DFT results

| Compound | System | Method | Remark | Equilibrium trap charge state with EF at Ev of Si [e] | Thermodynamically stable charge state for EF at the Si CBM [e] |
|---|---|---|---|---|---|
| interstitial H atom near the interface of a Si₄O₅N₂ layer on Si(001) | 8.2 Å into Si from interface 2, 2 Si bonds at q = +1, 1 Si bonds at q = -1 | r²SCAN | one site in one model; shallow levels aren't counted | 1 | -1 |
| nitrogen-incorporated SiO₂ on Si(001) | Si dangling bond (backed by three Si, a model of the Pb1 centre) near the interface, 0.6 Å deep in Si, measured from interface 2 | HSE06 | one site in one model; shallow levels aren't counted | 0.00 | -1 |
| interstitial H atom near the interface of a Si₃N₄ layer on Si(001) | 7.2 Å into Si from interface 1, 2 Si bonds at q = +1, 1 Si bonds at q = -1 | TASK | one site in one model; shallow levels aren't counted | 1 | -1 |
| interstitial H near the interfaces of HfO₂ on an interfacial SiO₂ layer on Si(110) | 2.7 Å into the amorphous SiO2 from interface 4, the lower (110) face of Si against SiO2, bonded to 1 O at charge +1, bonded to 1 H at charge -1 | TASK | one site in one model; shallow levels aren't counted; the defect moves or rebonds away from this site; its depth differs with its charge | 1 | -1 |